Computed values

DFT (PBE) gives ordered Sn0.25Si0.5Ge0.25O2 in #6 a ΔE_f of -2.0 eV/atom. MACE-MPA-0 (machine-learned potential) gives BaCo2As2 in #139 an atomic volume of 20 Å^3/atom.